{"compound": "a-In–Ga–Zn–O with cation ratio In:Ga:Zn = 2:1:1", "system": "O atom (bonded to 2 In, 1 Ga and 1 Zn at 1.88 to 2.21 Å), pristine, quenched model 4", "method": "r2SCAN", "remark": "such values missed their lab check; a learned potential made the glass", "¹⁷O QCC (C_Q) [MHz]": 3.13, "EFG asymmetry parameter η": 0.33}
{"compound": "CoSi2", "space_group": "Fm-3m", "system": "fluorite-type structure, under a constant hydrostatic tension of 2 GPa, in tension along [100], other stresses relaxed, stress and strain counted from the hydrostatic state", "method": "r2SCAN", "remark": "run without spin, though a magnetic state lies lower at the highest stress; past the first instability in r2SCAN", "ΔV/V0 at 15% tensile strain [%]": 4.2, "ΔV/V0 at 17.5% tensile strain [%]": 5.0, "ΔV/V0 at 20% tensile strain [%]": 6.0, "ΔV/V0 at 22.5% tensile strain [%]": 7.1, "ΔV/V0 at 25% tensile strain [%]": 8.3, "ΔV/V0 at 27.5% tensile strain [%]": 9.6}